Calculated properties

Crystal	Symmetry	Case	Method	Remark	Result
Co5Fe4Pd4	No. 87	-	PET-OMat-S (machine-learned potential)	-	Voigt–Reuss–Hill shear modulus 56.78 GPa; polycrystalline Young's modulus (Hill) 152.9 GPa; C11 219.8 GPa; C12 129.1 GPa; C13 150.3 GPa; C33 191.2 GPa
BeCu2Se4Sn	No. 42	-	LDA	-	calculated band gap 0.00 eV
Mo3Ta4	No. 160	-	r²SCAN	-	DOS within ~0.2 eV of E_F 0.815 states/eV per atom; total energy with respect to the C2/m structure 65.15 meV atom⁻¹
B2GaNSb2	No. 156	-	r²SCAN	-	formation energy from the elements 0.15 eV per atom
Y2Ru3Li	R-3m	-	PBEsol+DMFT	-	largest long-lived d-shell local moment in the paramagnetic state 0.247 μB; max. instantaneous d moment 1.553 μB; quasi-particle mass in units of the bare band mass 1.269
GaTiZnZr	No. 119	-3.6% biaxial strain in the (001) plane	v2-sregTM	-	DOS within ~0.2 eV of E_F 0.770 states/eV per atom; average band velocity magnitude at E_F 3.769 10⁵ m/s
Hf3ScP2	P-4m2	-	GGA-PBEsol	-	mean atomic volume 17.1 Å³/atom
Si4TiWZr2	No. 6	+2.25% biaxial strain in the (001) plane	r²SCAN	-	DOS within ~0.2 eV of E_F 0.525 states/eV per atom; E_strained − E_unstrained 14.24 meV atom⁻¹; mean biaxial stress (tension positive) 6.146 GPa
Pt5Zn3	No. 65	-	PBEsol+SOC	-	calculated band gap 0.00 eV
ordered Hf0.25Ti0.75Si	No. 47	-1% uniaxial strain along [100]	r²SCAN	-	mean atomic volume 15.1 Å³/atom
Cs2SnCl5Br	I4mm	-	DD-RSH-CAM	-	calculated band gap 5.29 eV
CrMn2MoRh12	No. 139	-	r²SCAN	-	calculated band gap 0.00 eV
Ag2AlAu	No. 123	-	PET-OMAD-S (machine-learned potential)	-	compression modulus 120 GPa
BaNiS3	P63/mmc	-	HSE	doubtful: it includes the strain energy of another functional's geometry	formation energy from the elements -1.00 eV per atom
C6H12	P21/c	-	vdW-DF-cx	-	calculated band gap 6.83 eV
S4Te2Ti3	No. 156	on the lattice of Hf3S4Te2	PBEsol+DMFT	-	largest long-lived d-shell local moment in the paramagnetic state 0.057 μB; max. instantaneous d moment 1.484 μB
Hf3Pb	No. 223	-	PET-OMat-S (machine-learned potential)	-	lowest ω_opt(Γ) (< 0 if imaginary) 49.74 cm-1
GaMg4Zn	No. 123	-1.5% uniaxial strain along [100]	r²SCAN	-	DOS within ~0.2 eV of E_F 0.343 states/eV per atom; E_strained − E_unstrained 0.974 meV atom⁻¹; tension-positive uniaxial stress -0.573 GPa
AuBi2K5	No. 166	-	HSE	-	compression modulus 15 GPa
ordered InP0.25As0.25Sb0.5	No. 115	-	vdW-DF2	-	calculated band gap 0.00 eV
niobium monosulfide	No. 225	-	PBEsol+DMFT	-	largest long-lived d-shell local moment in the paramagnetic state 0.245 μB; max. instantaneous d moment 1.773 μB; quasi-particle mass in units of the bare band mass 1.205
cubic triniobium tin	-	-	WC	-	DOS within ~0.2 eV of E_F 1.496 states/eV per atom
Cs6F2O8STe	No. 216	-3% biaxial strain in the (111) plane	PET-OMAD-S (machine-learned potential)	-	mean atomic volume 23.6 Å³/atom
Ag2Al3Co	No. 156	-	r²SCAN	-	net spin moment 0.24 μ_B/atom
C16H28CuN2O2	No. 15	-2.25% biaxial strain in the (100) plane	vdW-DF-cx	-	largest single-site spin moment (m_max) 0.497 μB
CClSb	No. 107	at 1.5 GPa	r2SCANh	-	calculated E_g (direct) 2.756 eV
V2W5	No. 12	-	mBEEF	doubtful: it includes the strain energy of another functional's geometry	formation energy from the elements -0.11 eV per atom
FePd5Sb	No. 123	-0.75% uniaxial strain along [110]	GGA-PBEsol	-	lattice parameter a 3.899 Å; length of lattice vector c 7.353 Å; density ρ 10.54 g/cm³; avg. NN distance r_NN 2.670 Å; minimum first-shell distance around Sb 2.657 Å; distance from antimony to the furthest atom in its first coordination sphere 2.657 Å
Mn6Si	No. 166	-	r²SCAN	doubtful	net spin moment 1.04 μ_B/atom
nickel germanide	No. 198	+1% uniaxial strain along [111]	GGA-PBEsol	doubtful: the average over energy may be far from the value at the Fermi level itself, and can even change the other way	DOS within ~0.2 eV of E_F 0.413 states/eV per atom
ordered Mg0.4Hg0.4Zn0.2Te	No. 119	-1% biaxial strain in the (001) plane	SevenNet-l3i5 (machine-learned potential)	-	E_strained − E_unstrained 0.770 meV atom⁻¹; mean biaxial stress (tension positive) -0.359 GPa
Br6Cs2HgPd	No. 139	-2% uniaxial strain along [100]	DD-PBE0	-	calculated band gap 2.48 eV